DFT results

an O vacancy with added N near the interface of amorphous SiO2 on amorphous InGaZnO4, 1.2 Å into the amorphous InGaZnO4 from interface 2 by TASK (remark: one site in one model; one charge is only metastable; the glass itself may hold the carrier; includes a wider rearrangement of the stack; the same calculation in HSE06 missed its lab check) => transition level above valence band of amorphous InGaZnO4 (+3/+2) -0.73 eV, transition level above valence band of amorphous InGaZnO4 (+1/0) -0.55 eV